Simulation summary

Task: estimate the PET-MAD-S 1.6 (machine-learned potential) result for Al2F3 (#12).
Answer: bulk elastic modulus 41 GPa

Task: estimate the DFT-PBEsol result for Mg3Y4Co2 (P2/m).
Answer: bulk elastic modulus 50 GPa

Task: estimate the PET-OMat-S (machine-learned potential) result for Co3FeMnNi2Pd (#15).
Answer: bulk elastic modulus 170 GPa

Task: estimate the WC result for CoSiTa (#216).
Answer: bulk elastic modulus 237 GPa

Task: estimate the DFT-PBEsol result for Co3Mo3Ni2 (#25) (on the lattice of Mo3Co3Pt2).
Answer: bulk elastic modulus 150 GPa

Q: What does SevenNet-0 (machine-learned potential) give for AgHg2Mg4Rh (#166)?
A: The bulk elastic modulus is 68 GPa.

Task: estimate the MACE-MPA-0 (machine-learned potential) result for Bi3ClO4 (#123).
Answer: bulk elastic modulus 66 GPa

Q: What does PET-OMAD-S+D3(BJ) (machine-learned potential) give for AlCuHg2Te4 (#31)?
A: The bulk elastic modulus is 52 GPa.

Q: What does MACE-MPA-0 (machine-learned potential) give for CoCu3Sn4 (P-3m1)?
A: The bulk elastic modulus is 81 GPa.

Task: estimate the DFT-r2SCAN result for In2Zn (#225).
Answer: bulk elastic modulus 50 GPa

Task: estimate the DFT-r2SCAN result for Co3Ga6Ni2Rh (#139) (on the lattice of RhCo3Ni2Al6) (remark: doubtful).
Answer: bulk elastic modulus 197 GPa

Task: estimate the MACE-MPA-0 (machine-learned potential) result for Bi2Ca2S7 (#74).
Answer: bulk elastic modulus 58 GPa

Q: What does DFT-r2SCAN give for Co2NbZr2 (#71)?
A: The bulk elastic modulus is 160 GPa.

Task: estimate the DFT-PBEsol result for Ga2Hf3 (#127) (on the lattice of Hf3Si2).
Answer: bulk elastic modulus 167 GPa

Q: What does DFT-PBEsol give for CuSb3Ta2 (#115)?
A: The bulk elastic modulus is 141 GPa.

Q: What does DFT (LDA) give for CdSnTe2 (P4/mmm)?
A: The bulk elastic modulus is 58 GPa.

Task: estimate the PET-MAD-S 1.6 (machine-learned potential) result for C3Ge4Si6Ta (#160).
Answer: bulk elastic modulus 114 GPa

Task: estimate the DFT-PBEsol result for YPtP (P-6m2).
Answer: bulk elastic modulus 139 GPa

Q: What does DFT-HSE06 give for titanium orthosilicate (TiSiO4) (#65)?
A: The bulk elastic modulus is 274 GPa.

Q: What does PET-OMat-S (machine-learned potential) give for AsCu3Te4 (#6)?
A: The bulk elastic modulus is 50 GPa.

Q: What does MACE-MPA-0 (machine-learned potential) give for CdPrRbSe3 (#63)?
A: The bulk elastic modulus is 19 GPa.

Q: What does MACE-MPA-0 (machine-learned potential) give for cadmium silicon arsenide (CdSiAs2) (#40)?
A: The bulk elastic modulus is 53 GPa.

Q: What does MACE-MPA-0 (machine-learned potential) give for Cr4Ir4Ru (#44)?
A: The bulk elastic modulus is 241 GPa.

Q: What does DFT-PBEsol give for Ag2PtY3 (#123)?
A: The bulk elastic modulus is 87 GPa.